First-principles data

r2SCAN+SOC gives Al2 N3 Y1 (Cmc2₁) a spin splitting ΔE_VB of 0.00 meV and a spin-splitting energy ΔE (CB) of 0.00 meV.
r2SCAN meta-GGA predicts that Cl1 In1 O4 Sb2 (P4/mmm) has a m_e* of 0.29 mₑ.
r2SCAN+rVV10 gives C₉H₁₄AgN₃O₅ (P-1) a minimum silver–nitrogen bond distance d_min of 2.14 Å.
r2SCAN meta-GGA gives Ca6Ga2O (P21/c) a Ca 3d PDOS at E_F (states/eV/Ca atom) of 0.30, a Ga 4s PDOS at E_F (states/eV/Ga atom) of 0.009, a Ga 4p PDOS at E_F (states/eV/Ga atom) of 0.98 and an O 2p PDOS at E_F (states/eV/O atom) of 0.012.
r2SCAN meta-GGA predicts that Al6 Co1 Ga2 (P-62m) has an ε′(633 nm) of -4.7 and an ε_2 at 633 nm of 47.
r2SCAN meta-GGA predicts that La2 Pt4 Sn3 Ti1 (P-4m2) has an average atomic basin volume of lanthanum from Bader analysis of 22.7 Å3, an average atomic basin volume of titanium from Bader analysis of 12.0 Å3, an average atomic basin volume of platinum from Bader analysis of 26.4 Å3 and an average atomic basin volume of tin from Bader analysis of 19.7 Å3.
r2SCAN+U+rVV10 predicts that Cl6 Cr1 K2 Tl1 (P2₁/c) has an electron effective mass for density of states calculations of 12 mₑ, a conduction-band effective DOS at 300 K of 1e+21 cm⁻³, an E(next same-spin CB) − E(lowest CB) of 0.00 eV, an effective hole mass of 6.3 mₑ, a hole DOS effective mass of 9.4 mₑ and a 300 K effective density of valence-band states N_V of 7.2e+20 cm⁻³.
r2SCAN+U predicts that As1 Cr1 Ni1 O6 (P4₂nm) has a magnetic moment on the nickel atom of 1.37 Bohr magnetons and a magnetic moment on the chromium atom of 1.64 Bohr magnetons.